crystal, symmetry, system, method, remark, result
cyclo[CH2CH2CHCHCH] adsorbed on Si-terminated hexagonal MoSi2(10-11), -, -, optB88-vdW//rev-vdW-DF2, the same calculation in rev-vdW-DF2 missed its lab check, ΔEf [CH4(g)/H2(g) reference] 4.28 eV
(101) face of alpha-cristobalite SiO2 carrying 4.9 hydroxyls per square nanometre as single silanols, -, "N atom (in C4H11NSi; bonded to 2 C and Si; accepting an H bond from O) of the adsorbed product of the step O-SiMe2(NMe2)* + H → O-SiMe(NMe2)(CH2)* + H2 (earlier: SiMe2(NMe2)2 binds at O-H and loses NMe2 as HNMe2), adsorbate coverage of 0.61 per nm²", HSE06 ΔSCF on r2SCAN+rVV10 geometries, not checked against measurements; the product may have lower forms, N 1s binding energy shift relative to N bonded to 2 C and one Si in gas-phase SiMe2(NMe2)2 0.91 eV
conversion of Si(OH)3(NHCH3) and H2O to CH3(NH2) and Si(OH)4 in an aqueous medium, -, "1 mol dm⁻³ in pure water, undissociated forms, no explicit solvent", ωB97M-V/SMD//B3LYP-D4, checked against only a few measurements, free-energy change ΔG from reactants to products at 25 °C -51.2 kJ/mol; reaction electronic energy -41.5 kJ/mol
a Ga dangling bond (backed by two As and one O) near the interface of Al2O3 on cation-terminated In0.5Ga0.5As(001), -, "0.5 Å into the In0.5Ga0.5As from interface 2, the lower cation-terminated (001) face of In0.5Ga0.5As against Al2O3, total charge 0, reaction: Ga-H + H′2 → Ga-H′ + HH′", RPBE, one path at one site in one model; the reactants have a lower arrangement; not checked against measurements, energy of the initial state with respect to a lone neutral passivated site and a free H2 molecule 0.78 eV
TiN(111) with a full monolayer of O at the next-layer N lattice sites and 1/3 ML H bonded to O, -, "tetrakis(dimethylamido)hafnium adsorbed on a full inhibitor layer of trimethoxy(propyl)silane (bound by Si(nPr)(OMe)3 + H* → SiC5H13O2* + CH4O; 1.8 per nm²), less one molecule per cell,, surface cell area 1.62 nm², p = 10 Pa", transition-state theory on optB88-vdW//r2SCAN+rVV10, not checked against measurements; with estimated vibrations, "common logarithm of the fraction of sites occupied by the intact molecule at equilibrium at 250 °C, disregarding reactions -3.5"
"Si0.5Ge0.5(100)-(2×1), with one H on each dimer atom", -, "C atom (in C5H13AlO; bonded to H, O and 2 C) of reacted AlMe2(OiPr) (inserted into a surface Ge-Si bond), coverage 0.82 per nm²", HSE06 ΔSCF on r2SCAN+rVV10 geometries, "its lab check passed, but had no case like this; one random arrangement of the alloy; other products may be lower; less sure, as electrons probably drifted into a level that the hole pulls down", "C 1s binding energy (referenced to the vacuum level of the adsorbate-free surface, calibrated to one measured line) 291.91 eV"
"initially bare Al(110), after adsorbing 2.2 F per nm²", -, "reaction F(g) → F(surface), 0.90 nm² cell", rev-vdW-DF2//r2SCAN+rVV10, r2SCAN+rVV10 missed its lab check, mean reaction energy between zero coverage and this coverage -5.49 eV
alpha-Al2O3, -, substitutional hafnium impurity at the aluminum site, DD-RSH-CAM, "spin-orbit coupling matters here, and is left out; less sure for a partly filled d or f shell; a charge may not be stable; an unsure finite-size correction; the host's gap may be too wide; this method missed its lab check", (3-/5-) transition level above the valence band 9.87 eV; (3-/5-) transition level below the conduction band 0.11 eV
monoclinic InGaZnO4, P2/m, "complex formed by a substitutional lithium impurity at the zinc site and interstitial hydrogen, Ga and Zn ordered in rows, charge +1, spin 1/2, about C1 symmetry, nucleus: O with 2 Ga at 1.91 to 2.11 Å and 2 Zn at 1.97 to 2.02 Å, 2.65 Å from the atom with the most spin", r2SCAN on HSE06 geometries, in a test radical the isotropic part was over 25% off the all-electron value, ¹⁷O isotropic hyperfine coupling constant -6.23 MHz; ¹⁷O axial hyperfine parameter b with A∥ = a + 2b -10.5 MHz
gas-phase dissociation Mo(CO)2(CNMe)⁻ → Mo(CO)2⁻ + CNMe, -, CNMe: methyl isocyanide, ωB97M-V//ωB97X-D3(BJ), not checked against measurements, dissociation energy at 0 K 1.99 eV
"thermal (plasma-free) ALD of Ru on Ru(0001), Ru(tmm)(CO)3 + O3 chemistry", -, "doses: 10 Pa for 2 s then 100 Pa for 10 s, with 5 s purges, tmm: trimethylenemethane", a mean-field microkinetic model on r2SCAN+rVV10//rev-vdW-DF2 (worse than guessing on published processes), "this model missed its lab check; the model has no sink for the precursor's carbon, so any that stays limits growth", "ALD window lower temperature limit, 50–400 °C scan 150 °C"
an adatom of F on free-standing monolayer arsenene (buckled honeycomb), -, -, r2SCAN+rVV10, not checked against measurements, binding energy of the free neutral atom to the sheet (positive if bound) 2.65 eV
monoclinic HfO2, P21/c, "Br on O's site, on the O site with 3 Hf neighbours at a mean 2.08 Å, net spin 0 μB at charge +1 and 1 μB at charge 0", DD-r2SCAN, from an extrapolated curve; such values missed their lab check, "E(q = 0, Req of q = +1) − E(q = 0, Req of q = 0) 0.78 eV; dimensionless Huang–Rhys coupling constant S for the defect relaxing in charge state 0 from its charge +1 geometry 20"
CHCCHO(ads) on Co(0001), -, -, optB88-vdW//rev-vdW-DF2, the same calculation in rev-vdW-DF2 missed its lab check on binding energies, "adsorption Gibbs free energy ΔG_ads(T, p) at T = 200 °C and p = 10 Pa, harmonic approximation -1.77 eV; adsorption Gibbs free energy ΔG_ads(T, p) at T = 300 °C and p = 10 Pa, harmonic approximation -1.47 eV; adsorption Gibbs free energy ΔG_ads(T, p) at T = 400 °C and p = 10 Pa, harmonic approximation -1.17 eV"
amorphous Hf0.5Zr0.5O2 on an amorphous SiO2 substrate, -, Zr atom (bonded to 6 O at 1.95 to 2.22 Å; 1.3 Å into the amorphous Hf0.5Zr0.5O2 from the interface) in a stack, r2SCAN ΔSCF on HSE06 geometries, atoms' shifts narrowly missed their lab check; one small model of the interface, ΔEB(Zr 3d) referenced to the average line position inside the a-Hf0.5Zr0.5O2 layer -0.13 eV
SiHF3* dissociation to SiF3* + H* at the (211) surface of rhodium, -, -, RPBE//rev-vdW-DF2, "the path may rise further; it probably has a faster way to split; only an estimate, as no saddle converged; the reactant is unbound in this method, so this means little; the top lies below the separated reactants or products", "ETS − EIS, with the adsorbed reactant as initial state -0.04 eV"
tetragonal SrTiO3, I4/mcm, "Al on Ti's site, charge +1, spin 1, about C1 symmetry, nucleus: Ti with 6 O at 1.84 to 2.14 Å, 2.14 Å from the atom with the most spin, mean of 2 alike", DFT-HSE06, some of the distortion may be the host's own, isotropic part of the ⁴⁷Ti hyperfine tensor 1.28 MHz; ⁴⁷Ti anisotropic hyperfine coupling b (A∥ = a + 2b) -0.08 MHz; ⁴⁷Ti quadrupolar coupling constant 14.9 MHz; electric field gradient asymmetry parameter 0.87; net spin within the atom's Voronoi cell -0.020 electrons; s-orbital spin population in the atom's PAW sphere -0.001 electrons
an isolated pair of neutral Ca and Au atoms, -, "lowest electronic state found, relative to the separate atoms", scalar-relativistic Hartree-Fock, not checked against measurements, pair interaction energy at an interatomic distance of 1.3 Å 45.82 eV; pair interaction energy at an interatomic distance of 1.4 Å 30.89 eV; pair interaction energy at an interatomic distance of 1.5 Å 20.88 eV; pair interaction energy at an interatomic distance of 1.6 Å 14.14 eV; pair interaction energy at an interatomic distance of 1.8 Å 6.336 eV; pair interaction energy at an interatomic distance of 2 Å 2.429 eV
O vacancy near the interface of HfO2/SiO2 on Si(001), -, "0.1 Å into the amorphous SiO2 from interface 1, the upper (001) face of Si against SiO2, at a site bonded to 2 Si, Fermi level at the VBM of Si, against O2 molecules", DFT-r2SCAN, one site in one model; not checked against measurements, "formation energy, charge state 0 4.63 eV"
first transition state (TS1) along the pathway by which HF breaks the Ge–Si bond of Ge(OH)3-SiH3 (a cluster representing SiGe) in water, -, "3 further explicit waters, etchant at 1 mol/L, associative path; at this point: Ge-F forms and 2 H transfers", B3LYP-D4/C-PCM, -, Ge–Si(leaving group) distance 2.384 Å; imaginary frequency (absolute value) 633 cm⁻¹; forming Ge–F bond distance 2.483 Å; angle θ between the incipient bond and the bond to the leaving group (LG) 75 deg
Mo (bcc) sigma-5 (310)[001] symmetric tilt boundary containing Ru, -, "Mo substitutional site, 2.1 Å off the boundary plane, 1 solute/0.78 nm²", DFT-r2SCAN, this method missed its lab check, energy change on moving the solute from a substitutional site in bulk Mo to the segregation site -0.45 eV
the gas-phase ligand exchange SiBr4 + BH3 → SiHBr3 + BH2Br, -, -, ωB97X-D3(BJ), -, "length of the reacting Si–Br bond in the first reactant 2.18 Å; Si-Br Mayer BO (reacting bond, reactant 1) 1.26; first reactant's Hirshfeld charge on silicon 0.25 e; R_B–H (reacting bond in reactant 2) 1.20 Å; Mayer bond order of the reacting B-H bond in the second reactant 0.98; B Hirshfeld charge (reactant 2) 0.18 e"
AlMe2Cl on clean Cu2O(111), -, "undissociated, 0.81 molecules/nm²", ωB97M-V//r2SCAN+rVV10, "not checked against measurements; counts from the monomer, though the vapour can be largely dimers; the surface is metastable, as it has a lower form; at best metastable, as a reacted form is lower in r2SCAN+rVV10", adsorption energy E_ads (negative = exothermic) -3.30 eV
reaction Mo((CH3)3CN)(N(CH3)2)* → Mo((CH3)3CN)* + N(CH3)2* on Mo/N-terminated β-Mo2N(001), -, -, optB88-vdW//rev-vdW-DF2, this method puts whole depositions too far uphill; the program warned about an electronic state, ΔrE for separately adsorbed species 1.15 eV
wurtzite AlN with La on 16.7% of the cation sites, -, "stress-free, one quasi-random Al40La8N48 cell, lowest unconstrained path found for polarization reversal in 48 formula units", HSE06 on r2SCAN+rVV10 geometries, -, calculated Eg (at the transition state) 3.4 eV
W self-diffusion in bulk bcc W, -, -, DFT-r2SCAN, this method missed its lab check, tungsten vacancy formation energy 3.56 eV; SIA formation energy of W 11.02 eV
"CHC adsorbed on the Si-precovered (13.0 nm⁻²), Ni/Si-terminated (111) surface of NiSi", -, supercell area of 1.16 nm², rev-vdW-DF2, -, net Bader charge of the adsorbate -2.75 e; adsorbate-induced work function change -0.18 eV; upper end of the adsorbate's harmonic vibrational spectrum 2990 cm⁻¹
ZrClI + Cl channel of gas-phase ZrCl2I dissociation, -, -, B2GP-PLYP-D3(BJ)//ωB97X-D3(BJ), not checked against measurements, D_0 5.26 eV
wurtzite AlN, P63mc, "interstitial H, net spin 0 μB at charge +1 and 1 μB at charge 0, in a metastable form at charge +1", DD-r2SCAN, one charge is never the lowest (negative U), ΔQ (+1/0) 1.92 amu^½ Å; maximum ionic displacement between the +1 and 0 charge states 1.01 Å
"aqueous cleavage of the In-O bond of In(OH)2(H2O)-OGa(OH)2(H2O) (a cluster model of an oxide of In, Ga, Zn or Sn, such as IGZO or ITO) by HF2⁻", -, "3 extra explicit H2O, [etchant] = 1 M, incoming ligand coordinates to the metal first", r2SCAN-D4/SMD//B3LYP-D4, "this method missed its lab check; the metal has fewer neighbors than in many solids, so may react far more easily than its film; the metal may hold too few waters; ωB97M-V's barriers on metals are below measured ones; forms with a further bridge, which can be much lower, were left out", Gibbs free energy of activation ΔG‡ at 25 °C for the greatest climb from the reactants or any previously reached minimum 40.0 kJ/mol; log10 of the per-bond transition state theory rate in s⁻¹ at 25 °C in 1 M etchant 5.8
cyclo[CH2CH2CH2CH2CHCH]* + * → cyclo[CH2CH2CH2CHCHCH]* + H* over Ir(111), -, -, rev-vdW-DF2, -, "dTS(C-H), breaking bond 1.46 Å; magnitude of the imaginary frequency at the transition state in the rigid-slab approximation 702 cm⁻¹; net adsorbate charge at the transition state from Bader analysis 0.10 e; zero-point energy correction to the forward activation energy -0.09 eV"
"P42/nmc-phase ZrO2 whose cation sites are 6.25% Ca and whose O sites are 3.12% vacant, the vacancies compensating the dopant", -, "polar-phase (111) in-plane lattice, ε∥ = -2%, this phase in its lowest-energy epitaxial orientation, single quasirandom Zr30Ca2O62 supercell", DFT-PBEsol, "not checked against measurements; the tetragonal cell is distorted, and is tetragonal only on average", smallest of the three pseudocubic lattice parameters 5.093 Å; intermediate axis length of the pseudocubic unit cell 5.104 Å; longest pseudocubic axis 5.126 Å